## MgNiGe (Pnma)
RPBE + Boltzmann transport results
remark: the same calculation in r2SCAN missed its lab check
phonon-limited resistivity at 295 K (along a): 32.9 μΩ cm
phonon-limited resistivity at 295 K (along b): 14.1 μΩ cm
phonon-limited resistivity at 295 K (along c): 19.3 μΩ cm
phonon-limited resistivity at 295 K (averaged over directions): 19.6 μΩ cm

## L12 Zn₃Nb
r2SCAN + SOC + Boltzmann transport results
remark: the same calculation in r2SCAN missed its lab check
phonon-limited resistivity at 295 K: 11.6 μΩ cm
phonon-limited resistivity at 373 K: 15.0 μΩ cm
phonon-limited resistivity at 673 K: 27.7 μΩ cm

## B19 RhMo (Pmma), axes b < a < c
RPBE + Boltzmann transport with electron-phonon scattering results
remark: the same calculation in r2SCAN missed its lab check; the lattice has imaginary phonons at 295 K in one or more functionals
phonon-limited resistivity at 295 K (along a): 14.5 μΩ cm
phonon-limited resistivity at 295 K (along b): 11.9 μΩ cm
phonon-limited resistivity at 295 K (along c): 13.6 μΩ cm
phonon-limited resistivity at 295 K (from the conductivity's mean over directions): 13.2 μΩ cm
electron mean free path at 295 K, as ρλ over the phonon-limited resistivity: 4.98 nm

## InRuSc₂ (P4/mmm)
r2SCAN + Boltzmann transport results
remark: this method missed its lab check
phonon-limited resistivity at 295 K (along a): 18.0 μΩ cm
phonon-limited resistivity at 295 K (along c): 8.85 μΩ cm
phonon-limited resistivity at 295 K (averaged over directions): 13.4 μΩ cm

## Pt₂Mo (Immm), axes a < b < c
PBEsol + Boltzmann transport with electron-phonon scattering results
remark: the same calculation in r2SCAN missed its lab check; the lattice has imaginary phonons at 295 K in one or more functionals
phonon-limited resistivity at 295 K (along a): 8.66 μΩ cm
phonon-limited resistivity at 295 K (along b): 16.6 μΩ cm
phonon-limited resistivity at 295 K (along c): 24.2 μΩ cm
phonon-limited resistivity at 295 K (from the conductivity's mean over directions): 13.8 μΩ cm
electron mean free path at 295 K, as ρλ over the phonon-limited resistivity: 6.06 nm

## B2 AuY
r2SCAN + Boltzmann transport with electron-phonon scattering results
remark: this method missed its lab check
phonon-limited resistivity at 295 K: 26.4 μΩ cm
electron mean free path at 295 K, as ρλ over the phonon-limited resistivity: 4.59 nm

## L12 Ir₃Zr
r2SCAN + SOC + Boltzmann transport results
remark: the same calculation in r2SCAN missed its lab check
phonon-limited resistivity at 295 K: 11.6 μΩ cm
phonon-limited resistivity at 373 K: 14.9 μΩ cm
phonon-limited resistivity at 673 K: 27.4 μΩ cm

## MnP-type SnPd, axes b < a < c
r2SCAN + Boltzmann transport with electron-phonon scattering results
remark: this method missed its lab check
phonon-limited resistivity at 295 K (along a): 12.0 μΩ cm
phonon-limited resistivity at 295 K (along b): 10.3 μΩ cm
phonon-limited resistivity at 295 K (along c): 13.1 μΩ cm
phonon-limited resistivity at 295 K (from the conductivity's mean over directions): 11.7 μΩ cm
electron mean free path at 295 K, as ρλ over the phonon-limited resistivity: 14.5 nm

## D022 HfAl₃, D022 structure
PBEsol + Boltzmann transport results
remark: the same calculation in r2SCAN missed its lab check
phonon-limited resistivity at 295 K (along a): 9.52 μΩ cm
phonon-limited resistivity at 295 K (along c): 10.2 μΩ cm
phonon-limited resistivity at 295 K (averaged over directions): 9.73 μΩ cm

## Re3N (P-6m2)
r2SCAN + Boltzmann transport with electron-phonon scattering results
remark: this method missed its lab check
phonon-limited resistivity at 295 K (along a): 16.7 μΩ cm
phonon-limited resistivity at 295 K (along c): 10.8 μΩ cm
phonon-limited resistivity at 295 K (from the conductivity's mean over directions): 14.1 μΩ cm
electron mean free path at 295 K, as ρλ over the phonon-limited resistivity: 6.07 nm

## InAgLi₂ (F4̄3m)
r2SCAN + SOC + Boltzmann transport results
remark: the same calculation in r2SCAN missed its lab check
phonon-limited resistivity at 295 K: 8.02 μΩ cm
phonon-limited resistivity at 373 K: 10.3 μΩ cm
phonon-limited resistivity at 673 K: 19.1 μΩ cm

## Ga₂RuLi (Fm3̄m)
RPBE + Boltzmann transport with electron-phonon scattering results
remark: the same calculation in r2SCAN missed its lab check
phonon-limited resistivity at 295 K: 20.7 μΩ cm
electron mean free path at 295 K, as ρλ over the phonon-limited resistivity: 4.31 nm